First-principles data

At the r2SCAN meta-GGA level, N$_{5}$ThY$_{4}$ in R-3m shows an E$_{surf}$ for the lowest-energy termination of the most easily formed face of 1.07 J/m2 and a work function of the most stable termination of the lowest-energy surface of 1.76 eV.
According to HSE06 hybrid DFT, CoGa$_{5}$NiZn in Pmn2$_{1}$ has a calculated electronic band gap of 0.00 eV.
According to r2SCAN meta-GGA, Hf4Zr2TlPbB10 in P3m1 has a B$_{0}$ of 157 GPa.
According to r2SCAN meta-GGA, the AuErMg (0001) surface in P-62m has a surface formation energy of 1.17 J/m2.
At the r²SCAN+U level, GeMnO$_{10}$Ti$_{3}$ in C2/m shows a B$_{0}$ of 192 GPa.
At the r²SCAN+rVV10 level, Si2O3 in R32 shows a magnetization M of 0.00 μ_B/atom.
According to r2SCAN meta-GGA, Ge$_{3}$Na$_{3}$O$_{14}$Si$_{2}$Ta in P1 has a calculated electronic band gap of 4.53 eV.
At the r2SCAN meta-GGA level, GeSi$_{7}$Zr$_{8}$ in Cm shows a modulus of rigidity (G) of 96 GPa and an E of 237 GPa.
At the HSE06 hybrid DFT level, S$_{3}$ScSi in R-3 shows a calculated electronic band gap of 2.06 eV.
According to r²SCAN+rVV10, IrN3F2 in Fdd2 has a magnetization M of 0.00 μ_B/atom.
According to r²SCAN+rVV10, F$_{8}$NiSn in P-1 has a B$_{0}$ of 36 GPa.
At the r²SCAN+rVV10 level, Sc4GeSe3 in I4/mmm shows a modulus of rigidity (G) of 58 GPa and an E of 142 GPa.